Compound	Space group	Theory	Remark	E_form [eV per atom]
ordered Ba₀.₅Sr₀.₂₅Ca₀.₂₅O	P2/m	revTPSS	doubtful: it includes the strain energy of another functional's geometry	-2.67
NaRuF₆	R3̄	AM05	-	-2.12
Sr2Ca2Mg2Sb3As	Cm	GGA-PBEsol	-	-0.98
CBiO₃	R3̄m	r²SCAN+rVV10	-	-1.36